DFT results

compound & space group & functional & density of states at the Fermi level [per eV per atom] \\
\hline
NiIrCu & #63 & r²SCAN & 0.90 \\